DFT results

r2SCAN+rVV10 predicts that a bilayer with HfSe₂ on top of MoTe₂ has a binding energy of 15.7 meV/Å², a spacing of 3.65 Å and an interface dipole of 0.124 eV.

r2SCAN+rVV10 with HSE06 band edges gives an orthorhombic CaZrO₃ (001)/orthorhombic KNbO₃ (010) stack, fit 2 a valence offset (film less substrate) of -0.0197 eV and a conduction offset (film less substrate) of 2.32 eV.

r2SCAN predicts that rhombohedral Ta₃C₂ [R3̄m] has a net magnetic moment of 0.00 μB/atom.

r2SCAN with HSE06 band edges gives La on SiGe(001) an electron barrier of 0.471 eV and a hole barrier of 0.564 eV.

r2SCAN gives TlInO2(OH)2 [Pm] a shear modulus of 49 GPa and a Young's modulus of 130 GPa.

r2SCAN+rVV10 with HSE06 band edges predicts that a cubic Li₂S (110)/rhombohedral LaCuO₂ (011̄2) stack has a valence offset (film less substrate) of -0.532 eV and a conduction offset (film less substrate) of -0.0238 eV.

r2SCAN gives Ti2Ta2AlC3 [P63/mmc] a formation energy of -0.83 eV/atom.

r2SCAN gives a TaSi₂/BeTe (001) Schottky junction an interface energy of 1.69 J/m².

r2SCAN+rVV10 with HSE06 band edges gives a PbFCl-type BaHCl (001)/orthorhombic In₄Te₃ (010) stack a valence offset (film less substrate) of -1.79 eV and a conduction offset (film less substrate) of 2.18 eV.

r2SCAN+rVV10 with HSE06 band edges gives a cubic LiCl (100)/rock-salt LiI (110) stack a valence offset (film less substrate) of -2.43 eV and a conduction offset (film less substrate) of 0.495 eV.

r2SCAN+rVV10 predicts that a cubic SrTiO₃ (100)/cubic BeSe (110) stack has a work of separation of 0.547 J/m², a shortest distance across of 1.50 Å and an interface dipole of -0.708 eV.

HSE06 with r2SCAN's spin-orbit shift gives a bilayer with BiTeCl on top of WSi₂N₄ (remark: unreliable, as it has next to no gap) a calculated lower sheet's gap of 2.73 eV and a calculated upper sheet's gap of 1.54 eV.